| Compound | System | Functional | Remark | dTS(Mo–N) of the bond cleaved in the reaction [angstrom] | Lower bound on the saddle-point imaginary frequency [1/cm] |
|---|---|---|---|---|---|
| bare Ru(0001) | reaction Mo(NtBu)2(NMe2)2 → Mo(NtBu)2(NMe2)* + NMe2* (Mo(NtBu)2(NMe2)2 = bis(tert-butylimido)bis(dimethylamido)molybdenum), 1.57 nm² cell | r2SCAN+rVV10 | the saddle covers only part of the step; the saddle may be that of another motion | 3.86 | 167 |